Calculated properties

1. InCdRbCl6 (space group P312): PBEsol length of lattice vector a 6.679 angstrom, unit-cell edge length c 7.211 angstrom, crystal density 3.132 g/cc, average distance from each atom to its closest neighbor 2.621 angstrom
2. Ni6FeW (space group P4/mmm): PBEsol net magnetization 0.57 μB/atom